Calculations on AlN in the flat-layer P6_3/mmc-type hexagonal structure (planarity imposed), 8.33% of cation sites occupied by Lu (clamped to the wurtzite phase's (0001) plane at -1% biaxial strain, one quasi-random Al44Lu4N48 cell) with PBEsol (remark: not checked against measurements) yield an a of 3.133 Å and a cell length c of 4.525 Å.
With harmonic transition-state theory on r2SCAN+rVV10//rev-vdW-DF2, we obtain for the reaction Rh(acac)* → Rh* + acac* on Si-terminated MnP-type RhSi(011) (axes b < a < c) (acac: acetylacetonate) (remark: the same calculation in rev-vdW-DF2 missed its lab check on barriers; the saddle is mainly another motion than the bond's breaking) a log10 k_f(200 °C) in s⁻¹ of 0.0, a log10 k_f(300 °C) in s⁻¹ of 2.4, a log10 k_f(400 °C) in s⁻¹ of 4.1 and a log10 of the reverse rate constant in s⁻¹ at 300 °C, per site at unit coverages of 10.6.